Computed values

[r2SCAN+rVV10] CsCdZn3Ga3Al2Te3Se9 [P1, No. 1]: mass density = 5.03 g/cm³, energy above the convex hull of competing phases = 14 meV per atom, cohesive energy (E_coh) = 3.36 eV/atom
[r2SCAN] La3CdP3Te [R3m, No. 160]: ΔHf = -1.48 eV/atom
[r2SCAN+rVV10] GeP2S6 [R3], (0001) surface: semilocal ionization energy = 6.44 eV, EA (semi-local DFT) = 5.27 eV
[r2SCAN+rVV10] Be7O6S [R3, No. 146]: atomic volume = 7.8 Å³/atom
[r2SCANh] Pb26NiS27 [R3m, No. 160] (remark: the magnetic order is undecided): net magnetization = 0.04 μ_B/atom
[r2SCAN+rVV10] KY2SbTe2 [P-3m1, No. 164]: atomic volume = 33.1 Å³/atom
[r2SCAN] YThCu6Be4 [P6/mmm, No. 191], (20-21)-oriented surface: specific surface energy = 1.72 J m⁻²
[r2SCAN0] LiAc3MnO6 [R-3c, No. 167]: calculated bandgap energy = 5.28 eV
[r2SCAN] BaTiN2 [P3121]: bulk elastic modulus = 100 GPa
[r2SCAN] Hf16NiAg8Te7 [P4mm, No. 99], (001)-oriented surface, slab: large: r2SCAN-calculated adsorption energy E_ads for CH3 = 0.27 eV
[r2SCAN+rVV10] SrIr2As2 [P3221, No. 154]: net magnetization = 0.00 μ_B/atom
[r2SCAN] RuIr2Zn9 [P-3m1], (01-14) surface (remark: perhaps lowered by a distortion): specific surface energy = 1.22 J m⁻²
[r2SCAN] ScIr2Si2 [I4/mmm], (001) surface: E_vac − EF = 3.22 eV
[r2SCAN] Nd5NSe4 [C2/m, No. 12], (201)-oriented surface: specific surface energy = 0.71 J m⁻²
[r2SCAN] ZnAl4P2Se4 [C222, No. 21]: ΔHf = -0.90 eV/atom
[r2SCAN] MnPtB [Cmcm, No. 63]: ΔHf = -0.41 eV/atom